DFT results

formula & space group & method & remark & E_form [eV/atom] \\
\hline
tetragonal F2OSb2Sr2Zr2 & No. 139 & SevenNet-0 (machine-learned potential) & - & -2.24 \\
rhombohedral Hf5N7NbTi & No. 160 & PET-MAD-S 1.6 (machine-learned potential) & - & -1.81 \\
tetragonal CsCuF3 & No. 127 & PBEsol & doubtful & -2.05 \\
SrPtIn & Pnma & PBEsol & - & -0.76 \\
tetragonal Ag3Al4CuLa2 & No. 115 & HSE06 & - & -0.38 \\
orthorhombic CuSr2 & No. 62 & rev-vdW-DF2 & doubtful: it includes the strain energy of another functional's geometry & -0.08 \\
Sc2Zn3Al & P63/mmc & LDA & doubtful: it includes the strain energy of another functional's geometry & -0.42 \\
monoclinic Si5Sn2 & No. 12 & HSE06 & - & 0.11 \\
orthorhombic Al3La2Zn2 & No. 63 & SevenNet-0 (machine-learned potential) & - & -0.44 \\
Cs3Rb2I5 & C2/m & LDA & doubtful: it includes the strain energy of another functional's geometry & -1.82 \\
orthorhombic ordered Si4Sn0.5Ge2.5C & No. 42 & r²SCAN & - & 0.30 \\
tetragonal InLaY2 & No. 119 & r²SCAN & - & -0.32 \\
monoclinic MoPdSe4 & No. 14 & SevenNet-l3i5 (machine-learned potential) & - & -0.26 \\
Ca3YHf2As6 & C2/m & r2SCAN+SOC & doubtful: it includes the strain energy of another functional's geometry & -1.41 \\
tetragonal ordered FrNa0.75Li0.25Te & No. 121 & r²SCAN & - & -1.20 \\
triclinic Al12Hf4ScZr3 & No. 1 & r²SCAN & - & -0.51 \\
hexagonal Ca3STe2 & No. 194 & PET-OMat-S (machine-learned potential) & - & -1.73 \\
orthorhombic InZnZr2 & No. 47 & HSE06 & doubtful: it includes the strain energy of another functional's geometry & -0.32 \\
double perovskite Ba2CdO6Te & - & r²SCAN & - & -2.17 \\
orthorhombic F4H2HfK2 & No. 38 & LDA & - & -2.71 \\
L21 AlPd2Sc & - & r2SCAN-L & doubtful: it includes the strain energy of another functional's geometry & -0.90 \\
orthorhombic silver aluminum ditelluride (AgAlTe2) & No. 31 & SevenNet-0 (machine-learned potential) & - & -0.31 \\
rhombohedral Ag4Se5Sn2 & No. 166 & r²SCAN & - & -0.17 \\
YSc2In2N5 & R3m & PET-MAD-S 1.6 (machine-learned potential) & - & -1.25 \\